Calculated properties

With DFT (r2SCAN), we obtain for an O atom (bonded to 2 In and 1 Ga; 3.65 Å from the defect) at interstitial H (charge +1; as a hydroxyl; nearest metals In at 2.3 Å, Ga at 2.4 Å, In at 2.5 Å, Ga at 2.6 Å and Ga at 2.9 Å) in amorphous InGaZnO4 (remark: not checked against measurements; a learned potential made the glass; without the cell's charged background, about 0.2 eV higher per unit of positive charge; with the core hole its sign may differ) an initial-state O 1s binding energy relative to the average for oxygen in the defect-free film of -0.50 eV and an O 1s binding energy shift in the initial-state approximation, relative to the same atom without the defect of 0.07 eV.
Calculations on heavily P-doped 4H-SiC (P6_3mc) with 6.25% substitution on the C sublattice (3.0×10²¹ cm⁻³) (ordered array of neutral impurities on hexagonal (h) sites, 4 nearest-neighbor Si, pure host's r2SCAN lattice, local symmetry 3m, spin-orbit coupling neglected) with TASK on r2SCAN geometries (remark: not checked against measurements; another form is close in energy, and other methods may prefer it; its carriers are neither clearly free nor bound) yield a computed ⟨E⟩ − E_v of the impurity band in the bandgap of 2.22 eV, a computed offset from the valence band maximum to the bottom of the in-gap dopant band of 1.07 eV, a computed upper edge of the dopant-induced band in the gap with respect to the valence-band maximum of 2.82 eV, an in-gap impurity band (IB) occupancy of 50 %, a P character of the in-gap impurity band of 9 % and a weight on the first coordination shell of P of the impurity band (IB) within the bandgap of 32 %.
Calculations on the etch step (*O)3Si(SH) + HF(g) + H2O(g) → (*O)2SiF(SH) + *OH + H2O(g) (HF breaking the Si-O back bond, with H2O as the proton's relay) on (101) surface of α-cristobalite SiO2 with a single-silanol density of 4.9 nm⁻² (1.63 nm² surface cell) with r2SCAN+rVV10 (remark: this method missed its lab check on barriers) yield an activation energy E_a with respect to the adsorbed reactant state of 1.47 eV, a ΔE‡ measured from the separated reactants of 0.06 eV and a reverse activation energy relative to the adsorbed products of 0.21 eV.
With HISS, we obtain for a regular Hf atom (as a self-trapping site) near the interface of amorphous HfO2 on amorphous SiO2 (1.7 Å into the amorphous HfO2 from interface 1, at a site bonded to 6 O) (remark: one site in one model; the same calculation in HSE06 missed its lab check) a U_eff = E(q+1) + E(q−1) − 2E(q) at q = -1 of 0.54 eV.
Calculations on the isolated neutral Li–O diatomic system (lowest-lying state found, rV(r)/(Z_1Z_2) in atomic units) with scalar-relativistic r2SCAN (remark: not checked against measurements) yield a screening function Φ(R = 1.2 Å) of -0.00449 and a screening function Φ(R = 1.3 Å) of -0.00919.
With transition-state theory on r2SCAN+rVV10, we obtain for the reaction Ge2H6(g) → GeH3* + GeH3* (dissociative adsorption) at the two atoms of one dimer (bare Si and bare Si) on otherwise hydrogen-terminated silicon (001)-(2×1) with one antimony atom just below the adsorption site (2.36 nm² surface cell) (remark: this method missed its lab check on barriers) a log10 of the rate in s⁻¹ per unoccupied site for gas-phase reactant at 1 Torr crossing the barrier at 400 °C of 0.2, a log10 of the rate in s⁻¹ per unoccupied site for gas-phase reactant at 1 Torr crossing the barrier at 600 °C of 0.7, a log10 of the rate in s⁻¹ per unoccupied site for gas-phase reactant at 1 Torr crossing the barrier at 800 °C of 1.1, a log10 of the rate in s⁻¹ per unoccupied site for gas-phase reactant at 1 Torr crossing the barrier at 1000 °C of 1.3, a log10[k(400 °C)/s⁻¹], starting from the adsorbed state of 8.3 and a log10[k(600 °C)/s⁻¹], starting from the adsorbed state of 9.3.
Calculations on the isolated neutral B–Ca diatomic system (pair energy minus the sum of the isolated-atom energies, lowest state found) with scalar-relativistic LDA (remark: not checked against measurements) yield an E_int at R = 0.1 Å of 7526.8 eV, an E_int at R = 0.125 Å of 5300.0 eV, an E_int at R = 0.15 Å of 3929.5 eV, an E_int at R = 0.2 Å of 2366.2 eV, an E_int at R = 0.25 Å of 1516.1 eV and an E_int at R = 0.3 Å of 1010.4 eV.
Calculations on H interstitial in amorphous Ga-Zn-O (Ga:Zn = 1:1) (sample mean) with DD-PBE0 + transition-state theory with r2SCAN prefactors (remark: a learned potential made the glass; the activation energy is too high, to judge by measurements) yield an Arrhenius E_a of defect diffusivity D, charge +1, 100–400 °C of 1.24 eV.
With PBEsol ΔSCF on r2SCAN+rVV10 geometries, we obtain for a surface Al atom (bonded to 6 Ni and 3 Al, and to N of the adsorbate; 0.2 Å above the adsorbate-free surface's top heavy atom) beside intact adsorbed SiH2(NMe2)2 on clean NiAl(110) surface (coverage 1.08 × 10¹⁴ cm⁻²) (remark: its lab check passed, but had no case like this) an Al 2p3/2 BE shift from the substrate signal of 0.41 eV.
With r2SCAN with a full core hole, we obtain for an O atom (of a hydroxyl; neighbours Zn at 2.09 Å (which has 4 O), In at 2.19 Å (6 O), In at 2.20 Å (6 O); H at 0.998 Å; 1.0 Å from the defect) at interstitial H (charge +1; as a hydroxyl; nearest metals In at 2.6 Å, Zn at 2.7 Å, In at 2.7 Å, In at 2.7 Å and In at 2.8 Å) in In-Ga-Zn oxide (amorphous, 2:1:2 metal atomic ratio) (broadened by 1 eV, energy scale aligned to the experimental peak of ZnO) (remark: not checked against measurements; a learned potential made the glass) a peak absorption cross section at the oxygen K edge (1st peak out of 2) of 0.63 Mb and a cross section at the 2nd of 2 maxima in the O K-edge NEXAFS of 1.55 Mb.
Calculations on a Ga atom (bonded to 5 O; 3.11 Å from the defect) at an O vacancy holding one H (charge +1; as H on metal; the missing O was bonded to 3 Ga; nearest metals Ga at 1.7 Å, Ga at 1.9 Å, Ga at 2.0 Å, Zn at 3.5 Å and Zn at 3.5 Å) in In-Ga-Zn oxide (amorphous, 1:3:2 metal atomic ratio) with DFT (r2SCAN) (remark: not checked against measurements; a learned potential made the glass; without the cell's charged background, about 0.2 eV higher per unit of positive charge; with the core hole its sign may differ) yield an initial-state Ga 1s binding energy relative to the average for gallium in the defect-free film of -0.06 eV and a Ga 1s binding energy shift in the initial-state approximation, relative to the same atom without the defect of 0.09 eV.
With B2GP-PLYP-D3(BJ)//ωB97X-D3(BJ), we obtain for the gas-phase dissociative electron attachment e⁻ + Nb(O)Me3 → Nb(O)Me2 + CH3⁻ (remark: not checked against measurements) a minimum energy thermochemically required for the reaction at 0 K of 3.14 eV.